Calculated properties

Compound & Space group & System & Theory & Remark & Result & measured \\
\hline
PtPdSi & C2/m & (100) surface, 6.5 Å film & optB88-vdW & - & electron work function 4.72 eV & - \\
SiO2 & Pna21 & (100) surface, 12.7 Å film & LDA & doubtful: it includes the strain energy of another functional's geometry & E_surf 2.28 J/m² & SiO2 (phase not stated): mean surface energy 0.2577 J/m² (powder, filler surface in air, sum of dispersion and polar components, gravimetric wetting measurement) \\
(110) LaAu surface & Pm3̄m & thickness t = 10.5 Å & RPBE & - & D(E) averaged from about 0.2 eV below to about 0.2 eV above EF 0.973 states/eV per atom & - \\
Sb₄S₃Te₃ & Cm & - & PBE+D3(BJ) & - & average interlayer distance d 9.596 Å & - \\
ZrCuSiAs & P4/nmm & with +2% equibiaxial strain parallel to (001) in the ordered crystal's frame & PBEsol & - & cell parameter a 3.712 Å; cell length c 9.334 Å & unstrained ZrCuSiAs (ZrCuSiAs type, P4/nmm): a = 3.674, c = 9.571 Å \\
(110) PbSn₄Se₅ surface & I4/mmm & thickness t = 6.0 Å & HSE03 & - & ionisation energy 4.31 eV & - \\
WSiC₂ & P6₃mc & neutral Si monovacancy (VSi), 32-atom cell, μi = μi(pure element) & RPBE & doubtful: it includes the strain energy of another functional's geometry & formation energy E_f 3.68 eV & - \\
(112̄0) TaNb₂P₃ surface & P6̄m2 & thickness t = 10.0 Å & PBE & - & D(E) averaged from about 0.2 eV below to about 0.2 eV above EF 0.537 states/eV per atom & - \\
PbSiGe₂ & R3m & neutral Pb monovacancy (VPb), supercell of 28 atoms & PBE & - & average outward breathing displacement of the defect's nearest neighbours -0.594 Å; max. displacement of host atoms 0.846 Å & - \\
ZnPb & Pm-3m & (110) surface, 12.9 Å film & PBE & - & electron work function 3.82 eV & - \\
Cs & - & (110) thin film, t ≈ 8 Å, outermost Cs atoms replaced with Ba & r²SCAN+D3(BJ) & - & D(E) averaged from about 0.2 eV below to about 0.2 eV above EF 1.769 states/eV per atom & - \\
(001) GeO₂ surface & P4₃2₁2 & thickness t = 5.5 Å & HSE06@PBE & - & electron affinity χ 5.80 eV & - \\
AuSb2GaTe5 & P3m1 & neutral Au vacancy, 36-atom cell, from the pure elements & PBE & doubtful: it includes the strain energy of another functional's geometry & formation energy E_f 0.31 eV & - \\
(110) HfTiGe₂Si₂ surface & F222 & thickness t = 4.3 Å & PBEsol & doubtful & electron work function 3.79 eV & - \\
Nb2Cr2CN & P21/m & neutral Cr vacancy (next to 1 C), 24-atom cell, from the pure elements & r2SCAN & - & formation energy E_f 3.10 eV & - \\
YSc₃AlN₅ & Cm & neutral N monovacancy (VN) (next to 4 Sc and 2 Y), 50-atom cell, μi = μi(pure element) & PBEsol & - & formation energy E_f 3.52 eV & - \\